Calculated properties

* 3C-CSi (F-43m, No. 216), substitutional Cu impurity at the Si site (Cu_Si), charge-neutral, N↑ − N↓ = 3: r²SCAN + T-matrix (remark: not checked against measurements; leaves out scattering by the defect's spin or reorientation) lowest resonant phonon-scattering frequency (sharp or broad, from the scattering phase shifts) 5.3 THz